Calculated properties

r²SCAN+rVV10 predicts that the (01-13) surface of Cs2Cu3O2Br in P-3m1 (remark: may be polar) has a surface formation energy of 0.59 J/m².

r2SCAN gives the (001) surface of Rb13K4CuC18O18N18 in C2 a surface formation energy of 0.26 J/m².

r²SCAN+rVV10 predicts that the (01-11) surface of La4Ir9Si2 in P-3m1 has a surface formation energy of 2.12 J/m².

r2SCAN predicts that rhombohedral Ag₃BiCl₆(0001) in R-3 has a surface formation energy of 0.08 J/m².

r²SCAN+rVV10 predicts that orthorhombic RbErZnSe₃(130) in Cmcm has a surface formation energy of 0.46 J/m².

r²SCAN+rVV10 predicts that monoclinic Cs₄AsCl₃(20-1) in P2₁ has a surface formation energy of 0.18 J/m².

r2SCAN gives marcasite-type RuAs₂(001) a surface formation energy of 1.56 J/m².

r²SCAN+rVV10 predicts that the (11-1) surface of GdHg7Zn8PSe8S7 in Cm (remark: may be polar) has a surface formation energy of 0.57 J/m².

r2SCAN gives rhombohedral Nd₂Ni₂S(10-17) in R-3m a surface formation energy of 1.18 J/m².

r2SCAN gives triclinic Na₁₄Cd₃Sb₄O₂₀(1-10) in P1 (remark: may be polar) a surface formation energy of 0.73 J/m².

PBEsol gives hexagonal ReB₃(10-10) in P-6m2 a surface formation energy of 3.29 J/m².

r2SCAN predicts that a (100) slab of yttrium gallium garnet (Y₃Ga₅O₁₂) (another cut) (remark: may be polar) has a surface formation energy of 2.07 J/m².

r²SCAN+rVV10 predicts that the (10-14) surface of CsNdS2 in R-3m has a surface formation energy of 0.47 J/m².

r2SCAN predicts that hexagonal WB₄(10-11) in P6₃/mmc has a surface formation energy of 3.05 J/m².

r2SCAN gives ferroelectric SrBi₂Ta₂O₉(110) a surface formation energy of 1.08 J/m².

r2SCAN gives monoclinic Pd₁₆B₃(31-1) in C2/c a surface formation energy of 1.73 J/m².